Al3Ni2Er [P6/mmm, no. 191], Si interstitial (Si_i) by DFT (r2SCAN) (remark: 4f moments left out) => binding energy (BE) of one additional Si atom -0.72 eV, volume change on inserting one Si atom 13.4 Å^3, change in total magnetic moment of the cell on adding one Si atom 0.00 μB
InZr2N MAX phase, Si interstitial (Si_i) by DFT (r2SCAN) => binding energy (BE) of one additional Si atom -2.05 eV, volume change on inserting one Si atom 9.3 Å^3, change in total magnetic moment of the cell on adding one Si atom 0.00 μB
V3Ta2C4 [C2/m, no. 12], Si interstitial (Si_i) by DFT (r2SCAN) => binding energy (BE) of one additional Si atom -4.21 eV, volume change on inserting one Si atom 18.9 Å^3, change in total magnetic moment of the cell on adding one Si atom 0.00 μB
La9Ni5O19 [Fmm2], interstitial Si by r²SCAN+U (remark: with one Ni atom pushed out of its site, with the framework broken) => binding energy (BE) of one additional Si atom 6.36 eV
Zr2BN [Cmcm, no. 63], Si interstitial (Si_i) by DFT (r2SCAN) (remark: with one B atom pushed out of its site, with the framework broken) => binding energy (BE) of one additional Si atom -1.57 eV
Ni6NdGe4 [P-6m2, no. 187], Si interstitial (Si_i) by DFT (r2SCAN) (remark: with the framework broken) => binding energy (BE) of one additional Si atom -1.86 eV
MgSi23 [Pm-3n, no. 223], native Si interstitial (Si_i) by DFT (r2SCAN) => binding energy (BE) of one additional Si atom -2.38 eV, volume change on inserting one Si atom -1.7 Å^3, change in total magnetic moment of the cell on adding one Si atom 0.00 μB
TaZr2C3 [I4/mmm, no. 139], Si interstitial (Si_i) by DFT (r2SCAN) => binding energy (BE) of one additional Si atom -5.11 eV, volume change on inserting one Si atom 17.9 Å^3, change in total magnetic moment of the cell on adding one Si atom 0.00 μB
Cu4Pd15Sc [P4/mmm, no. 123], Si interstitial (Si_i) by DFT (r2SCAN) => binding energy (BE) of one additional Si atom 0.44 eV, volume change on inserting one Si atom 22.3 Å^3, change in total magnetic moment of the cell on adding one Si atom 0.00 μB